DFT results

| crystal | symmetry | case | theory | formation enthalpy [eV atom⁻¹] |
|---|---|---|---|---|
| Sn4Sb5Te3 | P3m1, trigonal | no spin | r2SCAN+rVV10 | -0.12 |
| SrGa2GeO6 | C2/m, monoclinic | - | DFT-HSE06 | -2.13 |
| Na3Hg3Pb2Sb | P63/mcm, hexagonal | - | DFT-r2SCAN | -0.20 |
| K2Ag2SnTe4 | Fmm2, orthorhombic | - | r2SCAN+rVV10 | -0.59 |